DFT results

[RPBE] threefold-coordinated Si atom bonded to two Ge and one Si close to the interface between a HfO2/SiO2 bilayer and Si0.75Ge0.25(001) epitaxially strained to Si, 0.6 Å into the Si0.75Ge0.25 from interface 4, the lower (001) face of Si0.75Ge0.25 against SiO2, total charge 0, reaction: Si-H + NH3 → Si-NH2 + H2 (remark: one path at one site in one model; the bonds that change differ from those named; an end point may not be fully relaxed; the path dips below its end; not checked against measurements): energy of the final configuration relative to an isolated uncharged passivated centre and one NH3 molecule in vacuum = 1.48 eV